Simulation summary

r2SCAN-D4//ωB97X-D3(BJ) gives the gas-phase dissociation PhCHO → Ph + HCO (parent molecule: benzaldehyde) (remark: not checked against measurements) a bond dissociation energy at 0 K of 3.99 eV.

B2GP-PLYP-D3(BJ)//ωB97X-D3(BJ) predicts that the gas-phase dissociation BFBr2 → BBr2 + F (remark: not checked against measurements) has a bond dissociation energy at 0 K of 6.95 eV.

r2SCAN-D4//ωB97X-D3(BJ) gives the gas-phase dissociation AsH2(OEt) → AsH(OEt) + H (remark: not checked against measurements) a bond dissociation energy at 0 K of 2.89 eV.

PBE0-D3(BJ)//ωB97X-D3(BJ) gives the AsBr₂ + Cl channel of gas-phase AsClBr₂ dissociation (remark: not checked against measurements) a bond dissociation energy at 0 K of 3.10 eV.

B2GP-PLYP-D3(BJ)//ωB97X-D3(BJ) gives the gas-phase dissociation SiMe3(NCO) → SiMe2(NCO) + CH3 (remark: not checked against measurements) a bond dissociation energy at 0 K of 3.89 eV.

CCSD(T)//ωB97X-D3(BJ) predicts that the gas-phase dissociation Pd(allyl)H → Pd(allyl) + H (remark: not checked against measurements) has a bond dissociation energy at 0 K of 2.88 eV.

B2GP-PLYP-D3(BJ)//ωB97X-D3(BJ) gives the gas-phase dissociation Rh(Me-amd) → Rh + Me-amd (Me-amd: N,N'-dimethylacetamidinato) (remark: not checked against measurements; a ground state's spin is unsure; spin-contaminated; an atom's spin-orbit lowering may be too small) a bond dissociation energy at 0 K of 2.98 eV.

ωB97M-V//ωB97X-D3(BJ) predicts that the SnCl(NH₂)₂ + Cl channel of gas-phase SnCl₂(NH₂)₂ dissociation (remark: not checked against measurements) has a bond dissociation energy at 0 K of 3.80 eV.

r2SCAN-D4//ωB97X-D3(BJ) gives the gas-phase dissociation In(allyl)2 → In(allyl) + allyl (remark: not checked against measurements; a structure keeps a stray imaginary mode) a bond dissociation energy at 0 K of 0.21 eV.

PBE0-D3(BJ)//ωB97X-D3(BJ) predicts that the gas-phase dissociation Si(O)MeF → Si(O)Me + F (remark: not checked against measurements) has a bond dissociation energy at 0 K of 6.21 eV.

ωB97M-V//ωB97X-D3(BJ) predicts that the AuCl₂ + Cl channel of gas-phase AuCl₃ dissociation (remark: not checked against measurements) has a bond dissociation energy at 0 K of 1.30 eV.

PBE0-D3(BJ)//ωB97X-D3(BJ) gives the gas-phase dissociation VO2(OH) → VO2 + OH (remark: not checked against measurements) a bond dissociation energy at 0 K of 4.44 eV.

PBE0-D3(BJ)//ωB97X-D3(BJ) predicts that the gas-phase dissociation TiCp(NMe2)3 → TiCp(NMe2)2 + NMe2 (remark: not checked against measurements) has a bond dissociation energy at 0 K of 2.62 eV.

B2GP-PLYP-D3(BJ)//ωB97X-D3(BJ) gives the SeOF₃ + F channel of gas-phase SeOF₄ dissociation (remark: not checked against measurements) a bond dissociation energy at 0 K of 3.00 eV.

B2GP-PLYP-D3(BJ)//ωB97X-D3(BJ) predicts that the AsCl + Cl channel of gas-phase AsCl₂ dissociation (remark: not checked against measurements) has a bond dissociation energy at 0 K of 3.10 eV.

CCSD(T)//ωB97X-D3(BJ) predicts that the CoCl(AsH₃) + Cl channel of gas-phase CoCl₂(AsH₃) dissociation (remark: not checked against measurements) has a bond dissociation energy at 0 K of 3.55 eV.